crystal, space group, case, theory, result
tetragonal BaPdSnSi2, No. 107, -, r2SCAN meta-GGA, volume 22.5 Å³/atom
hexagonal Nb4AlSnC2, No. 187, -, DFT-LDA, volume 14.8 Å³/atom
cubic Ti6Ga2BC, No. 225, -, WC, density of states within about 0.4 eV of the Fermi level 0.632 states/eV per atom
tetragonal AuIn3As2Te2, No. 115, P = 6 GPa, HSE06 hybrid DFT, calculated band gap 0.24 eV